Calculated properties

Compound & Space group & Functional & Mean atomic volume [Å³/atom] \\
\hline
Y$_3$MgAl$_2$ intermetallic & P$\bar{3}$m1, no. 164 & DFT (r2SCAN) & 24.4 \\
Na$_2$SiH$_6$ & Fm$\bar{3}$m, no. 225 & DFT (r2SCAN) & 9.8 \\
Na$_6$I$_5$Cl & C2/m, no. 12 & r2SCAN+rVV10 & 30.9 \\
Ba$_8$Bi$_4$OF$_2$ & I4/mmm, no. 139 & r2SCAN+rVV10 & 34.9 \\
Sc2Pd5Au & Pbam & DFT (r2SCAN) & 15.9 \\
calcium platinum phosphide (CaPtP) & I4$_1$md, no. 109 & DFT (r2SCAN) & 19.5 \\
C$_7$H$_8$ClNOZn & P2$_1$2$_1$2$_1$, no. 19 & r2SCAN+rVV10 & 10.5 \\
AgCuHgSnTe$_4$ & I$\bar{4}$, no. 82 & r2SCAN+rVV10 & 31.4 \\
RbCuH2F8 & C2/m & DFT (r2SCAN) & 14.0 \\
Li$_2$Sn intermetallic & Cmcm, no. 63 & DFT (r2SCAN) & 18.6 \\
potassium thallium technetium iodide (KTl$_2$TcI$_8$) & P2/m, no. 10 & r2SCAN+rVV10 & 39.6 \\
thallium nickel fluoride (Tl$_2$Ni$_3$F$_8$) & C2/m, no. 12 & r2SCAN+U & 16.0 \\